Mg$_{i}$ in wurtzite BeO (optimal growth conditions for doping, Mg at 0 eV on a chemical-potential scale where the pure element is 0) was studied in r2SCAN with HSE06 band edges (remark: a lower state may be missing; not checked against measurements), where its formation energy with Fermi level at valence band top (charge +1) equals 3.25 eV.

Within r2SCAN+rVV10//rev-vdW-DF2, the reaction NH3* + Cl* → NH2* + HCl* on Al/Ru-terminated RuAl(110) (remark: not checked against measurements; the slab's lower magnetic state isn't used) is found to have a reaction energy (each species adsorbed separately) of 1.49 eV.

The etch step Br2(g) → Br (on a further Ge) + Br (on the site's own Ge), with the surface's Ge-Ge and Ge-Ge parted, and Ge-H formed (the first reaction of Br2 near the Ge-Ge chain bond of (*Ge)(*GeH)2GeH) on Ge(110):H (1 H per top Ge) (1.36 nm² supercell) was studied in rev-vdW-DF2//r2SCAN+rVV10 (remark: r2SCAN+rVV10 missed its lab check on barriers; another bond may react more easily), where its activation barrier (from the adsorbed state) equals 0.69 eV, its transition-state energy (relative to the separated reactants) equals 0.28 eV and its reverse barrier equals 1.20 eV.

a parallel bilayer of CdI2-type ZnBr2 on ZrSe2 sliding from AbC AbC to AbC BcA stacking (stacking written from the bottom layer up, anion sites capitalized, lattice mismatch fully accommodated by strain) was studied in DFT (LDA) (remark: not checked against measurements), where its lattice constant equals 3.685 Å.

W$_{i}$ in GaN (charge +2, spin 1, about Cs symmetry, nucleus: Ga with 4 N at 1.91 to 2.00 Å, 2.86 Å from the atom with the most spin) was studied in DFT-HSE06 (remark: the sign means little, as η is near 1), where its quadrupole coupling eQVzz/h of ⁶⁹Ga equals -23.4 MHz and its field-gradient asymmetry η equals 0.90.

Within DFT-r2SCAN, ZrAl3 in I4/mmm (D023 structure, in tension along [001], other stresses relaxed) (remark: past the first instability in r2SCAN) is found to have a volume change (at 15% tensile strain) of 11.5 %, a volume change (at 17.5% tensile strain) of 13.0 %, a volume change (at 20% tensile strain) of 14.6 % and a volume change (at 22.5% tensile strain) of 15.1 %.

interfacial Zr in Mo(110)/bcc Ta(110) matched in a coincidence cell (most stable site, one solute atom per 0.63 nm², matched at 9:8 surface cells, rotated by 19.5°, Ta strained by 1.1% and 1.1%) was studied in DFT-r2SCAN (remark: an idealized interface, with no sites tried inside the Ta; an atom of the conductor has entered the other material), where its shortest Zr-Mo distance from the solute equals 2.76 Å, its Bader charge of the Zr solute equals 1.18 e, its Hirshfeld magnetic moment of the Zr solute equals 0.00 μB and its Voronoi volume of the Zr solute equals 16.3 Å³.

Within HISS, W$_{i}$ in α-Al$_{2}$O$_{3}$ (total magnetic moment 1 μB for q = +3 and 2 μB for q = +2, metastable configuration at q = +3) (remark: one charge is never the lowest (negative U); the same atoms are lower as another defect; from an extrapolated curve; such barriers missed their lab check, and real ones can be far lower) is found to have a classical capture barrier from the configuration-coordinate curves (hole capture at charge +2) of 1.51 eV.

A Zn atom (bonded to 4 O; 3.37 Å from the defect) at an O vacancy (charge 0; the missing O was bonded to 2 Ga and 1 Zn; nearest metals Ga at 1.6 Å, Ga at 1.8 Å, Zn at 2.5 Å, Zn at 3.0 Å and Zn at 3.4 Å) in amorphous Ga-Zn oxide (Ga:Zn = 1:5) was studied in HSE06 on r2SCAN geometries (remark: such values missed their lab check; a learned potential made the glass), where its quadrupole coupling C_Q of ⁶⁷Zn equals 21.6 MHz.

The reaction Ge-S + H2S → Ge-SH + H-S of one molecule with one Ge-S bond in non-crystalline GeS$_{2}$ (attack on Ge bonded to 4 S, cleaving one typical 2.22 Å bond to S that bridges 2 Ge at 106°) was studied in r2SCAN+rVV10 (remark: not checked against measurements; a learned potential made the glass), where its energy of the molecule beside the bond before it reacts (relative to the free gas and the empty glass) equals -0.42 eV.

the transition state in the aqueous cleavage of the Ga-O bond of Ga(OH)2(H2O)-OZn(OH)(H2O)2 (a cluster model of an oxide of In, Ga, Zn or Sn, such as IGZO or ITO) by water (3 further explicit waters, in pure water, hydrolysis; at this point: Ga-O breaks) was studied in B3LYP-D4/C-PCM, where its magnitude of the imaginary frequency equals 69 cm-1.

SiH$_{3}$Cl* → SiH$_{3}$* + Cl* over Si-terminated CoSi$_{2}$(111) in the presence of 6.3 CH$_{2}$CHCH$_{2}$ per nm² (1.12 nm² surface supercell) was studied in RPBE//rev-vdW-DF2 (remark: not checked against measurements; the surface itself rearranges; the layer rearranges into a higher form than its reference, and a lower one may exist; the search may have missed a lower arrangement of the layer), where its reaction energy (each species adsorbed separately) equals 0.81 eV.

monoclinic P21/c HfO$_{2}$ co-doped with Sc (9.38%) and V (9.38%) on the cation sublattice (zero stress, one Hf$_{26}$Sc$_{3}$V$_{3}$O$_{64}$ special quasirandom structure (SQS)) was studied in DFT-HSE06, where its mean static permittivity (at fixed strain) equals 20.8, its lowest principal static permittivity (at fixed strain) equals 15.4, its middle principal static permittivity (at fixed strain) equals 21.6 and its highest principal static permittivity (at fixed strain) equals 25.3.

Within PBEsol on rescaled r2SCAN geometries, He$_{i}$ in Ru$_{2}$Al$_{3}$ in I4/mmm, tetragonal (at 1 bar He, assuming no compound formation) (remark: not checked against measurements) is found to have a log10 of the solubility in He atoms per host atom (100 °C) of -62.3, a log10 of the solubility in He atoms per host atom (400 °C) of -37.5 and a log10 of the solubility in He atoms per host atom (800 °C) of -26.0.

Within optB88-vdW//rev-vdW-DF2, the decomposition of CH$_{3}$CH(CH$_{3}$)OH* to CH$_{3}$C(CH$_{3}$)OH* + H* on the (110) surface of molybdenum precovered with ethylbenzene at 1.7 molecules per square nanometer (1.75 nm² cell, PhEt: ethylbenzene) (remark: the same calculation in rev-vdW-DF2 missed its lab check on clean surfaces' barriers; the search may have missed a lower arrangement of the layer) is found to have an activation barrier from the adsorbed reactant of 1.07 eV.

the reaction Al(EtCp)(CH3)2* → Al(CH3)2* + (EtCp)* on Al-terminated Ni2Al3(10-11) was studied in optB88-vdW//rev-vdW-DF2 (remark: the same calculation in rev-vdW-DF2 missed its lab check), where its energy of the transition state relative to the gas-phase reactant equals -1.83 eV.